Calculated properties

Q: What does ωB97X-D3(BJ) give for the gas-phase conversion of BBr3 to BBr2SiH3 via silylation by Si2H6 with release of SiH3Br?
A: The reaction entropy at 298 K and 1 bar is 30.5 J/(mol K) and the zero-point contribution to the reaction enthalpy is 2.3 kJ/mol.